Compound, System, Theory, Remark, log10 of the forward rate constant from the adsorbed state (s⁻¹) at 250 °C
"amino-functionalized HfO2(001) (monoclinic phase, μ-NH2 coverage 3.8/nm², μ-OH coverage 3.8/nm²)", "reaction [C6H5N]H* + HfCl4 → [C6H5N]HfCl3* + HCl at a full inhibitor layer of aniline (bound by aniline + NH2* → C6H6N* + NH3; 3.8 per nm²), less one molecule per cell,, 10 Pa gas pressure, 1.06 nm² cell", transition-state theory on HSE06-D3(BJ)//r2SCAN+rVV10, "not checked against measurements; from a constrained structure, not a true saddle; the slab has a lower form; the true top may be higher; with estimated vibrations", -1.3